First-principles data

A hydrogen interstitial defect (H(i)) in cubic BN (F-43m) (charge -1, C3v symmetry) was studied in HSE06 at r2SCAN's lattice, where its H-B bond distance at the defect site equals 1.176 Å.